Al₃N₂As (Imm2) by PBE -> electronic DOS in a window of about ±0.2 eV centered on the Fermi energy 0.143 states/eV per atom